Simulation summary

monoclinic Ag2BeSiO4 (Pc)
functional: r2SCAN
formation energy from the elements: -1.93 eV per atom

orthorhombic ThSn2O6 (Pca21), wavelength: 248, thickness: 2000, diameter: 80, bias: 5, gap: HSE06, bands: semilocal
functional: HSE06, with r2SCAN's spin-orbit correction
theoretical bandgap of the photodiode absorber: 3.11 eV